Calculated properties

a (30-31)-oriented ScMnSi surface [P-62m] was studied in r²SCAN, where its surface energy equals 1.81 J m⁻². Y6Co3Ni [Pmn2_1] was studied in r²SCAN, where its net magnetic moment μ equals 0.00 Bohr magnetons per atom. Within r²SCAN, SrMnN2 [P21] (remark: the magnetic order is undecided) is found to have a net magnetic moment μ of 0.00 Bohr magnetons per atom. Within r²SCAN+rVV10, Ti2AsF [R-3m] is found to have a ΔEf of -1.53 eV atom⁻¹.